Crystal, Space group, System, Method, Remark, Result, experimental value
hexagonal Pb₂W, P6₂22, -, DFT-r2SCAN, -, mean density of states in a window of roughly ±0.2 eV centred on E_F 0.502 states/eV per atom, -
NaS, Pm-3m, -, revPBE, -, mean density of states in a window of roughly ±0.2 eV centred on E_F 0.901 states/eV per atom; mean magnitude of the group velocity on the Fermi surface 4.934 10⁵ m/s, -
β-AlPt, -, -, r2SCAN+rVV10, -, mean density of states in a window of roughly ±0.2 eV centred on E_F 0.309 states/eV per atom; mean magnitude of the group velocity on the Fermi surface 10.68 10⁵ m/s, -
trigonal SSeTi, P3m1, -, DFT-PBEsol, -, mean density of states in a window of roughly ±0.2 eV centred on E_F 0.264 states/eV per atom; mean magnitude of the group velocity on the Fermi surface 3.799 10⁵ m/s, -
orthorhombic Al₄Co, Ccce, -, DFT-r2SCAN, -, mean density of states in a window of roughly ±0.2 eV centred on E_F 0.629 states/eV per atom, -
trigonal MoS₂Se₂Ta, P3m1, -0.75% (0001) biaxial strain, PBE+D3(BJ), -, mean density of states in a window of roughly ±0.2 eV centred on E_F 0.434 states/eV per atom; strain energy 1.797 meV/atom; avg. in-plane stress (+ = tension) -1.829 GPa, -
Ga₂STe₂, -, 2D slab, DFT-PBEsol, -, mean density of states in a window of roughly ±0.2 eV centred on E_F 0.364 states/eV per atom, -
orthorhombic GeIrNi, Amm2, -, DFT-PBEsol, -, mean density of states in a window of roughly ±0.2 eV centred on E_F 0.652 states/eV per atom, -
AlB2-type B₂Hf, -, -, DFT-r2SCAN, -, mean density of states in a window of roughly ±0.2 eV centred on E_F 0.095 states/eV per atom; G_Hill 256.3 GPa; VRH Young's modulus 579.7 GPa; elastic constant C11 628.5 GPa; elastic constant C12 64.51 GPa; elastic constant C13 126.9 GPa, "shear modulus = 228 GPa, Young's modulus = 480 GPa (hexagonal)"
hexagonal N₂VW, P6̄m2, -, DFT-PBE, -, mean density of states in a window of roughly ±0.2 eV centred on E_F 0.498 states/eV per atom; mean magnitude of the group velocity on the Fermi surface 4.271 10⁵ m/s, -
rhombohedral N₅Nb₂Ti₃, R3̄m, under 12 GPa, DFT-PBEsol, -, mean density of states in a window of roughly ±0.2 eV centred on E_F 0.387 states/eV per atom, -
trigonal C₄HfMoSi₂, P3m1, -, RPBE, doubtful, mean density of states in a window of roughly ±0.2 eV centred on E_F 0.252 states/eV per atom, -
tetragonal AlLa₂MnS₆, P4/mmm, -, DFT-PBE, doubtful, mean density of states in a window of roughly ±0.2 eV centred on E_F 0.110 states/eV per atom; spin polarization ratio near the Fermi energy 17.11 %; maximum local spin moment 3.550 Bohr magnetons, -
hexagonal C₃Mo₂W, P6̄m2, under 9 GPa, DFT (LDA), -, mean density of states in a window of roughly ±0.2 eV centred on E_F 0.188 states/eV per atom, -
CuGe3Te4, Cmmm, -, DFT-PBE, -, mean density of states in a window of roughly ±0.2 eV centred on E_F 0.437 states/eV per atom, -
rhombohedral AsGa₅N₄, R3m, -, DFT (LDA), -, mean density of states in a window of roughly ±0.2 eV centred on E_F 0.136 states/eV per atom, -